{"formula": "NiCu4Sn", "sg": "#216", "case": "in the AuCu4Sn lattice", "xc": "DFT (LDA)", "calculated bandgap energy [eV]": 0.0}
{"formula": "NiRh2Ga3", "sg": "P4/mmm", "xc": "DFT-HSE06", "calculated bandgap energy [eV]": 0.0}
{"formula": "Rh2PtInB", "sg": "#123", "case": "in the Rh2NiInB lattice", "xc": "DFT-HSE06", "calculated bandgap energy [eV]": 0.0}
{"formula": "La2Ir3Ge", "sg": "R-3m", "xc": "DFT (LDA)", "calculated bandgap energy [eV]": 0.0}
{"formula": "HfTe2", "sg": "P63mc", "case": "+2% biaxial strain in the (0001) plane", "xc": "rVV10", "calculated bandgap energy [eV]": 0.0}
{"formula": "SnGe2SiO8", "sg": "Cmmm", "xc": "DFT-PBEsol", "calculated bandgap energy [eV]": 1.8}
{"formula": "CaAl2Se4", "sg": "Cccm", "xc": "DFT (LDA)", "calculated bandgap energy [eV]": 2.7}
{"formula": "Ru7Ir", "sg": "P-6m2", "xc": "BLYP", "calculated bandgap energy [eV]": 0.0}